First-principles data

| crystal | symmetry | case | method | remark | lowest stable charge [e] |
|---|---|---|---|---|---|
| β-Ga2O3 | - | defect pair of a gallium vacancy and beryllium at the gallium position | HSE06 | Be_Ga–v_Ga(-4) may not be converged; Be_Ga–v_Ga can rearrange into a lower defect; shallow levels aren't counted | -4 |
| wurtzite GaN | P63mc | C on N's site next to interstitial F | HSE06 | C_N–F_i can rearrange into a lower defect; shallow levels aren't counted | -2 |
| corundum (Al2O3) | - | defect pair of an aluminum vacancy and yttrium at the aluminum position | HSE06 | Y_Al–v_Al can rearrange into a lower defect; shallow levels aren't counted | -3 |
| zircon-type ZrSiO4 | - | defect pair of a hydrogen interstitial defect and a silicon vacancy | HSE06 | shallow levels aren't counted | -3 |
| monoclinic HfO2 | - | scandium at the hafnium position | HSE06 | shallow levels aren't counted | -1 |
| ordered Hf0.5Zr0.5O2 | Pc | defect pair of titanium at the hafnium position and magnesium at the hafnium position, an ordered alloy | HSE06 | shallow levels aren't counted | -4 |
| cubic Sc2O3 | - | defect pair of a hydrogen interstitial defect and a scandium vacancy | HSE06 | shallow levels aren't counted | -4 |
| zinc-blende SiC | - | defect pair of a hydrogen interstitial defect and a carbon vacancy | HSE06 | shallow levels aren't counted | 0 |
| hexagonal La2O3 | P-3m1 | defect pair of a lanthanum vacancy and zirconium at the lanthanum position | HSE06 | the host may rearrange around Zr_La–v_La(-4); Zr_La–v_La(-4) may not be converged; shallow levels aren't counted | -4 |
| 2H-WS2 | P63/mmc | defect pair of a tungsten vacancy and oxygen at the sulfur position | HSE06 | O_S–v_W(-3) may not be converged; shallow levels aren't counted | -3 |
| baddeleyite (ZrO2) | - | defect pair of tantalum at the zirconium position and germanium at the zirconium position | HSE06 | some electrons of Ge_Zr–Ta_Zr(-2) may be the host's own; shallow levels aren't counted | -2 |
| zinc-blende GaAs | - | defect pair of nitrogen at the arsenic position and boron at the gallium position | HSE06 | B_Ga–N_As(-2) has rearranged away from the named sites; shallow levels aren't counted | -2 |
| zinc-blende Si0.5Ge0.5 | - | defect pair of arsenic at the silicon position and arsenic at the silicon position, an ordered alloy | HSE06 | As_Si–As_Si can rearrange into a lower defect; shallow levels aren't counted | 1 |
| zincite (ZnO) | - | defect pair of sodium at the zinc position and nitrogen at the oxygen position | HSE06 | shallow levels aren't counted | -1 |
| Si2N2O | Cmc21 | defect pair of oxygen on the nitrogen site and aluminum at the silicon position | HSE06 | the host may rearrange around Al_Si–O_N(-2); shallow levels aren't counted | -2 |
| bixbyite In2O3 | - | defect pair of titanium at the indium position and carbon at the oxygen position | HSE06 | shallow levels aren't counted | 1 |
| cubic Y2O3 | - | defect pair of nitrogen at the oxygen position and fluorine at the oxygen position | HSE06 | shallow levels aren't counted | -2 |
| α-quartz GeO2 | - | defect pair of a hydrogen interstitial defect and silicon at the germanium position | HSE06 | the host may rearrange around Si_Ge–H_i(-1); shallow levels aren't counted | -1 |
| h-BN | P63/mmc | Be on B's site next to Mg on B's site | HSE06 | Be_B–Mg_B(-2) has rearranged away from the named sites; shallow levels aren't counted | -2 |
| wurtzite AlN | - | defect pair of interstitial nitrogen and oxygen at the nitrogen position | HSE06 | O_N–N_i(-2) has rearranged away from the named sites; shallow levels aren't counted | -2 |
| zinc-blende InP | - | defect pair of an indium vacancy and tin at the indium position | HSE06 | Sn_In–v_In can rearrange into a lower defect; shallow levels aren't counted | -2 |
| InGaZnO4 | P2/m | Sn on Ga's site next to a vacancy of Zn, an ordered alloy | HSE06 | shallow levels aren't counted | -1 |
| wurtzite BeO | P63mc | F on O's site next to interstitial H | HSE06 | some electrons of F_O–H_i(-4) may be the host's own; F_O–H_i(-4) may not be converged; shallow levels aren't counted | -4 |
| zircon-type HfSiO4 | - | defect pair of titanium at the hafnium position and nitrogen at the oxygen position | HSE06 | shallow levels aren't counted | -3 |